With PET-OMAD-S (machine-learned potential), we obtain for PdCo₃Si₄ (#146) (remark: without LO-TO splitting) a highest phonon wavenumber at q = 0 (without LO–TO splitting) of 412 1/cm.
With r²SCAN, we obtain for PbBi₂HfO₆ (#146) (remark: doubtful: two programs disagree under PBEsol; without LO-TO splitting) a highest phonon wavenumber at q = 0 (without LO–TO splitting) of 613 1/cm.
Calculations on ordered RbIn₀.₅Ga₀.₅H₂ (#38) with r²SCAN (remark: without LO-TO splitting) yield a highest phonon wavenumber at q = 0 (without LO–TO splitting) of 1604 1/cm.
With PBEsol, we obtain for TiNbCSi (#25) (remark: without LO-TO splitting) a highest phonon wavenumber at q = 0 (without LO–TO splitting) of 694 1/cm.